Simulation summary

| Compound | Space group | System | Theory | Remark | Voronoi spin population of the atom [electrons] |
|---|---|---|---|---|---|
| diamond cubic Si | Fd-3m | Pd on Si's site, charge -1, spin 1/2, about C1 symmetry, nucleus: Si with 4 Si at 2.35 to 2.38 Å, 3.67 Å from the atom with the most spin, mean of 2 alike | r2SCAN on HSE06 geometries | not the lowest state that a search found; the ground state is unsure | 0.021 |